Computed values

SrThAs2 in I41/amd / r²SCAN / calculated density: 6.65 g/cm³ / decomposition energy ΔE_d (compound minus competing phases): 33 meV/atom / E_coh: 4.95 eV per atom
CsSc2AsS2 in P-3m1, no. 164 / r2SCAN+rVV10 / calculated density: 4.20 g/cm³ / decomposition energy ΔE_d (compound minus competing phases): 9 meV/atom / E_coh: 4.94 eV per atom